First-principles data

| Compound | System | Method | Hf(central)–N(leaving) Wiberg index | net atomic charge of the hafnium centre from intrinsic atomic orbitals [e] | IAO charge q(N) of the leaving atom [e] | Wiberg bond index (WBI) for the incipient Hf–O bond |
|---|---|---|---|---|---|---|
| second transition state (TS2) of Hf–N bond cleavage by H₃PO₄ in water, Hf(OH)₃–NHHf(OH)₃ cluster model of the oxidised hafnium nitride surface | 3 further explicit waters, etchant at 1 mol/L, a path on which the metal first binds the new group; at this point: Hf-O forms | ωB97M-V/SMD//B3LYP-D4 | 0.51 | 1.71 | -0.95 | 0.11 |
| first saddle point for Hf-N bond cleavage in HfF₃-NH₂, a cluster model of an oxidised hafnium nitride surface, by H₃PO₄ in water | 3 further explicit waters, etchant at 1 mol/L, a path on which the metal first binds the new group; at this point: Hf-O forms | ωB97M-V/SMD//B3LYP-D4 | 0.42 | 1.85 | -0.77 | 0.12 |